DFT results

r2SCAN+rVV10 gives HgTi2Si2N5 [R-3m] a net magnetic moment of 0.0 μB/atom.
DFT (PBE) gives BaLaIn₂ [Pmmn] a net magnetic moment of 0.0 μB/atom.